DFT (r2SCAN) predicts that vacancy-mediated migration of Pd in Ru2Al3 in I4/mmm (on Ru's site, paired with a vacancy of Ru) (remark: this method missed its lab check; an upper bound) has an activation energy for diffusion with a frozen-in vacancy concentration of 3.18 eV.

optB86b-vdW on r²SCAN geometries predicts that vacancy-mediated migration of Cr in RuSi in Pm-3m (on Ru's site, paired with a vacancy of Ru) (remark: the same calculation in r2SCAN missed its lab check; may not be converged with the cell's size; an upper bound; sensitive to the numerical settings) has an activation energy for diffusion with a frozen-in vacancy concentration of 3.55 eV.